Crystal & Space group & Case & Method & Remark & Result \\
\hline
hexagonal Rh$_{6}$ScAs$_{4}$ & P-6m2, hexagonal & neutral As vacancy (9-fold site), relative to the pure elements, supercell of 33 atoms & SCAN & doubtful: it includes the strain energy of another functional's geometry & formation enthalpy 2.98 eV \\
Cu3Ge & Pm-3m & (311) surface, 11.0 Å film & r2SCAN & - & mean distance to the closest neighbouring atom 2.483 Å; film thickness (nucleus to nucleus) 9.828 Å; separation of the closest pair of atoms 2.405 Å \\
monoclinic ordered Ge$_{2.5}$Si$_{4.5}$C & Pm, monoclinic & neutral C vacancy (next to 4 Si), relative to the pure elements, supercell of 32 atoms & SOGGA11 & doubtful: it includes the strain energy of another functional's geometry & formation enthalpy 0.49 eV \\
tetragonal Ag$_{2}$MgGeO$_{4}$ & I-4, tetragonal & (100) slab, d$_{slab}$ = 10.0 Å & PBEsol & - & theoretical minimum direct band gap 0.817 eV \\
AlCa$_{2}$Sr & - & (110) surface slab, with a thickness of about 8 Å, orientation given in the ordered crystal's own axes & HSE06 & - & DOS within ~0.2 eV of E$_{F}$ 0.707 states/eV per atom \\
monoclinic Nb$_{6}$Ta$_{2}$Ti & C2/m, monoclinic & neutral Ti vacancy, supercell of 36 atoms & r2SCAN+SOC & - & DOS within ~0.4 eV of E$_{F}$ 1.319 states/eV per atom \\
rhombohedral Sn$_{4}$AgRh$_{2}$ & R-3m, rhombohedral & (10-11) slab, d$_{slab}$ = 3.6 Å & TM & - & E$_{vac}$ − E$_{F}$ 4.27 eV \\
tetragonal InPd$_{9}$Nb$_{2}$ & P4/mmm, tetragonal & Pt replacing Pd (site 4 of 4), site fraction 1/18 & r2SCAN & - & ΔE$_{sub}$ -0.30 eV \\
YTaGe & I4/mmm & neutral Ta vacancy, 30-atom cell, from the pure elements & PBEsol & - & formation enthalpy 2.17 eV \\
tetragonal ordered Hf$_{0.5}$Zr$_{2.5}$Ru$_{2}$ & P4/mmm, tetragonal & - & r2SCAN & - & theoretical electronic band gap 0.00 eV \\
CaIrB & C2/m & - & PET-OMAD-S (machine-learned potential) & doubtful & Voigt–Reuss–Hill shear modulus 25.94 GPa; VRH Young's modulus 72.12 GPa; ν$_{H}$ 0.390; longitudinal sound speed in the polycrystalline material 4.328 km s⁻¹; aggregate shear-wave velocity V$_{S}$ 1.839 km s⁻¹; θ$_{D}$ from elastic constants 238.2 K \\
hexagonal Rh$_{3}$Ta & P6$_{3}$/mmc, hexagonal & - & r2SCAN-L & - & DOS within ~0.2 eV of E$_{F}$ 0.697 states/eV per atom \\
SrB2MnO6 & R-3 & Se substituting for O, 1 in 24 & r2SCAN & - & unit-cell parameter a 4.835 Å; unit-cell parameter c 16.72 Å; mean distance between the dopant and the closest atom 1.952 Å; change in average atomic volume 4.453 % \\
orthorhombic GaMg & Cmcm, orthorhombic & (001) slab, d$_{slab}$ = 10.3 Å & PBEsol & - & theoretical electronic band gap 0.00 eV \\
orthorhombic ZrAgYS$_{4}$ & Imma, orthorhombic & Cl replacing S (next to 1 Ag, 2 Y and 1 Zr), site fraction 1/16 & r2SCAN & - & unit-cell parameter a 7.511 Å; lattice constant b 7.978 Å; unit-cell parameter c 11.05 Å; ⟨d$_{NN}$⟩ (dopant site, 4-fold coordination) 2.846 Å; change in average atomic volume -0.065 % \\
Cs2AuSb & Cmcm & neutral Sb vacancy, 32-atom cell, from the pure elements & MACE-MPA-0 (machine-learned potential) & - & formation enthalpy 2.11 eV \\
cementite-type Cr$_{3}$C & - & (001) slab, d$_{slab}$ = 6.7 Å & HSE06 & - & DOS within ~0.2 eV of E$_{F}$ 0.297 states/eV per atom \\
tetragonal La$_{2}$MgSi$_{2}$ & P4/mbm, tetragonal & Ca replacing La, site fraction 1/12 & PBEsol & - & unit-cell parameter a 7.406 Å; unit-cell parameter c 4.442 Å; ⟨d$_{NN}$⟩ (dopant site, 15-fold coordination) 3.454 Å; change in average atomic volume -0.566 % \\
Mo4Pt3Ag & Cmm2 & neutral N interstitial, 32-atom cell, from the pure elements & PBEsol & - & formation enthalpy 0.06 eV \\
tetragonal ordered Ag$_{2}$S$_{0.5}$Se$_{0.5}$ & P4mm, tetragonal & Hg replacing Ag, site fraction 1/16 & vdW-DF-cx & - & net spin magnetisation per cell 0.925 μB; highest spin moment of any atom 0.153 μB \\
RuRhZnSn & F-43m & (110) surface, 8.7 Å film & r2SCAN+rVV10 & - & surface formation energy 2.02 J/m2 \\
K2MgGeSe4 & I-42m & - & MACE-MPA-0 (machine-learned potential) & - & single-crystal elastic constant C44 1.56 GPa; ν$_{H}$ 0.366; longitudinal sound speed in the polycrystalline material 2.758 km s⁻¹; aggregate shear-wave velocity V$_{S}$ 1.269 km s⁻¹; θ$_{D}$ from elastic constants 139.6 K \\
PbSnS2 & R3m & N substituting for S (6-fold site), 1 in 14 & rVV10 & - & ΔE$_{sub}$ 3.23 eV \\
rhombohedral CuRuW$_{2}$Nb$_{4}$ & R-3m, rhombohedral & neutral W vacancy, relative to the pure elements, supercell of 32 atoms & r2SCAN & - & formation enthalpy 1.42 eV \\